Calculated properties

kappa-Al2O3, titanium-on-aluminum substitution (Ti_Al), 4a site at (0.17, 0.03, 0) by r2SCAN with HSE06 band edges → zero-phonon line energy E_ZPL for capture of a hole by the defect with charge 0 4.30 eV, reorganization energy for hole capture by the q = 0 defect 1.22 eV, mean phonon energy Eph for capture of a hole by the 0 charge state 89 meV, Huang–Rhys factor S (lower bound, hole capture, q = 0) 13.7, classical hole capture barrier from the configuration coordinate diagram (initial charge 0) 1.96 eV, emission peak energy for radiative hole capture in charge state 0 3.09 eV
(101) Be2Se3Zn surface (Cc, #9), outermost layer Se, subsurface ZnBe2Se, from the bulk band edges by HSE → valence band maximum below the vacuum level 6.32 eV
Ba2ClCuO2 (R-3m, #166), neutral barium vacancy defect (v_Ba), Ba-rich conditions by r²SCAN → E_f (unrelaxed) 7.72 eV, change in total magnetization 2 μ_B
(10-10) EuAu3(CN)6·3H2O surface (P63/mcm, #193), outermost layer a half-occupied layer of Au, subsurface 2 H by r2SCAN+rVV10 → surface energy 0.32 J m-2